{"compound": "SiH₃SiH₂ adsorbate on the NiSi(111) slab with mixed Ni–Si termination and a pre-existing Cl adlayer of 6.9 atoms/nm²", "system": "1.16 nm² cell", "method": "rev-vdW-DF2", "nearest-neighbor distance from adsorbate Si to surface Si [angstrom]": 2.35, "d(Si_ads–Ni_surf), shortest [angstrom]": 2.41, "d(H_ads–Ni_surf), shortest [angstrom]": 1.62, "longest intra-adsorbate Si-H bond length [angstrom]": 1.61, "adsorbate Si–Si bond length [angstrom]": 2.35}
{"compound": "zinc-blende CdTe", "space_group": "F-43m", "system": "interstitial B", "method": "DFT-HSE06", "remark": "a lower state may be missing; this method missed its lab check", "maximum stable charge state [e]": 3, "minimum stable charge q_min [e]": 0.00}